Computed values

At the r2SCAN meta-GGA level, Ir [Fm-3m] (in uniaxial strain normal to (111), lateral lattice held) (remark: past the first instability in r2SCAN) shows a lowest vibrational frequency of a small supercell strained 9% in tension (rigid translations removed, imaginary shown as negative) of -1.14 THz and a lowest vibrational frequency of a small supercell strained 15% in tension (rigid translations removed, imaginary shown as negative) of -2.97 THz.